rVV10 predicts that R-Nb2O5 [C2/m] has a mean first-shell distance at the Nb site of 1.964 Å.